Calculated properties

Task: estimate the r2SCAN+rVV10 result for La4PN2Te2 [C2/m].
Answer: distance to the next valence band of its spin 0.00 eV

Q: What does r²SCAN give for the Pd-Cu-Au compound PdCu12Au3 [P4/mmm]?
A: The states at the Fermi level is 0.23 per eV per atom.

Q: What does r2SCAN+rVV10 give for C16H13ClO3 [P-1]?
A: The electron mass (at 3° from a) is 5.2 m_e, the electron mass (at 10° from c) is 17 m_e and the electron mass (at 10° from the normal to the ac plane) is 45 m_e.

Task: estimate the r²SCAN result for CsNa2Li4B7O14 [P-1].
Answer: calculated least direct gap slope with log volume -3.53 eV and hydrostatic bulk modulus 55.5 GPa

Task: estimate the r2SCAN+rVV10 result for C10H6Br4Cl2CoN2 [P-4b2].
Answer: volume 13.9 Å³/atom

Q: What does r²SCAN give for LaScMn2Si2C [Cm]?
A: The states at the Fermi level is 0.37 per eV per atom.

Q: What does HSE give for the iron rhodium sulfide FeRhS4 [P21/c]?
A: The calculated band gap is 0.00 eV.

Task: estimate the r2SCAN+U result for VPO4·2H2O [P21/c].
Answer: electrons per atom (filled shells, V 3d) 3.0, band centre from the valence band top (filled shells, V 3d) -2.31 eV, electrons per atom (filled shells, H 1s) 0.4, band centre from the valence band top (filled shells, H 1s) -8.60 eV, electrons per atom (filled shells, P 3p) 1.0 and band centre from the valence band top (filled shells, P 3p) -6.64 eV